Calculated properties

compound, system, method, surface energy of the lowest termination of (001) at the O-rich limit [J/m²]
ilmenite CdSnO3, "face: (0 0 1), rich: O", r2SCAN, 0.70